Simulation summary

According to r2SCAN+rVV10, MoOCl4 adsorbed at the bare (100) facet of TiN (non-dissociative adsorption, θ = 0.86 nm⁻²) (remark: partly dissociated, with a bond stretched by over 18%) has a Bader net charge on the adsorbed molecule or its fragments of -1.71 e, a ΔΦ of 2.46 eV and an absolute net spin population of the adsorbate from Hirshfeld analysis of 2.01 μB.